Simulation summary

| Formula | Space group | System | Theory | E$_{vac}$ − E$_F$ [eV] |
|---|---|---|---|---|
| stannite InZn$_2$CuS$_4$ | I$\bar{4}$2m | (100)-oriented surface, 5.4 Å slab | r2SCAN+D3(BJ)-ATM+SOC | 5.87 |